Computed values

Task: estimate the rev-vdW-DF2 result for an ordered monolayer of the thiol C11H24OS (R-SH → RS* + H*, R = 11-hydroxyundecyl, H* on a surface anion) on TiO₂(101) (anatase, clean surface) (3.45 molecules per nm², 2 per cell) (remark: this kind of calculation missed its lab check; protons moved, so the layer isn't quite the equation's product).
Answer: monolayer thickness (top atom of the uncoated surface to top atom of the molecules, excluding H) 11.4 Å

Task: estimate the rev-vdW-DF2 result for an ordered monolayer of the phosphonic acid C6H7O3P (R-PO(OH)2 → RPO3H* + ½ H2, R = phenyl) on bare Cu(111) (4.55 molecules per nm², 2 per cell) (remark: this kind of calculation missed its lab check).
Answer: monolayer thickness (top atom of the uncoated surface to top atom of the molecules, excluding H) 6.8 Å

Task: estimate the rev-vdW-DF2 result for an ordered monolayer of the alcohol C12H26O (R-OH → RO* + ½ H2, R = dodecyl) on bare Mo(110) (4.09 molecules per nm², 2 per cell) (remark: this kind of calculation missed its lab check).
Answer: monolayer thickness (top atom of the uncoated surface to top atom of the molecules, excluding H) 12.7 Å

Task: estimate the rev-vdW-DF2 result for an ordered monolayer of the thiol C6H6S (R-SH → RS* + H*, R = phenyl, H* on a surface anion) on bare monoclinic HfO2(001) (3.79 molecules per nm², 2 per cell) (remark: this kind of calculation missed its lab check).
Answer: monolayer thickness (top atom of the uncoated surface to top atom of the molecules, excluding H) 4.6 Å

Q: What does rev-vdW-DF2 give for an ordered monolayer of the phosphonic acid C6H7O3P (R-PO(OH)2 → RPO3* + H2, R = phenyl) on bare W(110) (4.72 molecules per nm², 2 per cell) (remark: this kind of calculation missed its lab check)?
A: The monolayer thickness (top atom of the uncoated surface to top atom of the molecules, excluding H) is 7.2 Å.

Q: What does rev-vdW-DF2 give for an ordered monolayer of the thiol C12H10S (R-SH → RS* + ½ H2, R = biphenyl-4-yl) on bare Ru(0001) (3.17 molecules per nm², 1 per cell) (remark: this kind of calculation missed its lab check)?
A: The monolayer thickness (top atom of the uncoated surface to top atom of the molecules, excluding H) is 7.8 Å.

Task: estimate the rev-vdW-DF2 result for an ordered monolayer of the aminosilane C15H35NSi (O-H* + R-SiMe2(NMe2) → O-SiMe2R* + HNMe2, R = undecyl) on α-quartz SiO2(0001) with 9.7 geminal silanols per nm² (1.95 molecules per nm², 2 per cell) (remark: this kind of calculation missed its lab check).
Answer: monolayer thickness (top atom of the uncoated surface to top atom of the molecules, excluding H) 8.1 Å

Task: estimate the rev-vdW-DF2 result for an ordered monolayer of the silanetriol C2H8O3Si (O-H* + R-Si(OH)3 → O-Si(OH)2R* + H2O, R = ethyl) on β-Si3N4(0001) with 6.0 OH and 6.0 NH per nm² (2 molecules per nm², 1 per cell) (remark: this kind of calculation missed its lab check; the silanes aren't cross-linked).
Answer: monolayer thickness (top atom of the uncoated surface to top atom of the molecules, excluding H) 2.7 Å

Task: estimate the rev-vdW-DF2 result for an ordered monolayer of the thiol C11H24S (R-SH → RS* + ½ H2, R = undecyl) on clean Ag(111) (5.56 molecules per nm², 2 per cell) (remark: this kind of calculation missed its lab check; without the metal adatoms that real thiolates bind).
Answer: monolayer thickness (top atom of the uncoated surface to top atom of the molecules, excluding H) 15.6 Å

Task: estimate the rev-vdW-DF2 result for an ordered monolayer of the thiol C6HF5S (R-SH → RS* + ½ H2, R = pentafluorophenyl) on clean Au(111) (2.75 molecules per nm², 1 per cell) (remark: this kind of calculation missed its lab check; without the metal adatoms that real thiolates bind; without the herringbone reconstruction).
Answer: monolayer thickness (top atom of the uncoated surface to top atom of the molecules, excluding H) 5.9 Å

Task: estimate the rev-vdW-DF2 result for an ordered monolayer of the carboxylic acid C3H6O2 (R-COOH → RCOO* + H*, R = ethyl, H* on a surface anion) on clean α-Al₂O₃(0001) surface (3.41 molecules per nm², 2 per cell) (remark: this kind of calculation missed its lab check; a surface atom has sunk, which raises the work function, and another form may be as low).
Answer: monolayer thickness (top atom of the uncoated surface to top atom of the molecules, excluding H) 4.8 Å

Q: What does rev-vdW-DF2 give for an ordered monolayer of the amine C6H7N (R-NH2 → RNH2*, R = phenyl) on clean Co(0001) (3.81 molecules per nm², 2 per cell) (remark: this kind of calculation missed its lab check)?
A: The monolayer thickness (top atom of the uncoated surface to top atom of the molecules, excluding H) is 5.4 Å.